When Ti<sub>6</sub>Cd<sub>2</sub>P [P-62m, no. 189] is calculated with r2SCAN, the density of states within about 0.4 eV of the Fermi level is 1.237 states/eV per atom. When CrO<sub>2</sub> (chromium dioxide) [Pnma, no. 62] is calculated with LDA, the density of states within about 0.4 eV of the Fermi level is 0.416 states/eV per atom, the spin polarisation near the Fermi level is 99.46 % and the largest spin moment on one atom is 2.001 μB.